When CaAg intermetallic in Cmcm ((010) top surface, current along [100], single crystal with fully diffuse surfaces) is calculated with r²SCAN + a Boltzmann size-effect model (remark: not checked against measurements; its bulk resistivity comes from a calculation that missed its lab check), the square-wire resistivity at 295 K (5 nm wide) is 38.0 μΩ cm, the square-wire resistivity at 295 K (10 nm wide) is 26.6 μΩ cm and the square-wire resistivity at 295 K (20 nm wide) is 20.7 μΩ cm. When the magnesium nickel germanide MgNiGe in Pnma ((111) top surface, current in that plane and perpendicular to [1-10], single crystal with fully diffuse surfaces) is calculated with r²SCAN + a Boltzmann size-effect model (remark: not checked against measurements; its bulk resistivity comes from a calculation that missed its lab check), the square-wire resistivity at 295 K (5 nm wide) is 47.8 μΩ cm, the square-wire resistivity at 295 K (10 nm wide) is 32.6 μΩ cm and the square-wire resistivity at 295 K (20 nm wide) is 24.7 μΩ cm.